Computed values

r²SCAN run on Ga6PdRu5 [Immm] (remark: metallic, and in good metals electrons carry most of the heat) finished: Pugh's ratio B/G = 2.12, longitudinal speed of sound = 5.79 km/s, speed of sound (transverse waves) = 3.12 km/s, vm = 3.48 km/s, θ_Debye = 434 K, theoretical minimum κL = 1.2 W/(m·K)